- ScBO₃ (No. 15): DFT (r2SCAN) total magnetic moment per atom 0.00 μ_B/atom
- ordered Na₀.₅Li₀.₅Br₀.₅Cl₀.₅ (No. 160): DFT (r2SCAN) total magnetic moment per atom 0.00 μ_B/atom
- Ag3Ge5As2P4 (I-42m): DFT (r2SCAN) total magnetic moment per atom 0.00 μ_B/atom
- Mo₂CeO₈ (No. 164): r²SCAN+rVV10 total magnetic moment per atom 0.00 μ_B/atom
- LiSc2HfO2N2 (R-3m): r²SCAN+rVV10 total magnetic moment per atom 0.00 μ_B/atom
- KSbSeS (No. 9): r²SCAN+rVV10 total magnetic moment per atom 0.00 μ_B/atom
- Ta₂Ca₃O₈ (No. 88): DFT (r2SCAN) total magnetic moment per atom 0.00 μ_B/atom
- Al₃Hf₄SiC₇ (No. 156): DFT (r2SCAN) total magnetic moment per atom 0.00 μ_B/atom
- AlYBa₂O₅ (No. 14): DFT (r2SCAN) total magnetic moment per atom 0.00 μ_B/atom
- Ti3Ge (Pm-3m): r²SCAN+rVV10 total magnetic moment per atom 0.00 μ_B/atom
- Li8Cu3AlSi4 (P-43m): DFT (r2SCAN) total magnetic moment per atom 0.00 μ_B/atom
- MgI₂ (No. 72): hybrid DFT (HSE06) total magnetic moment per atom 0.00 μ_B/atom